## rhombohedral Zn7S6Se [#160], neutral Zn vacancy (site 2 of 7), 42-atom supercell, elemental reference states
LDA results
remark: doubtful: it includes the strain energy of another functional's geometry
ΔE_f: 4.14 eV